Computed values

ordered ZnSe0.25S0.75 (P-43m), P(i) defect, chemically ordered alloy | DD-RSH-CAM (remark: a lower state may be missing; a charge may not be stable; an unsure finite-size correction; the guest may have taken a host atom's site; this method missed its lab check) | transition level above valence band (+5/+3): 0.11 eV | transition level below conduction band (+5/+3): 3.60 eV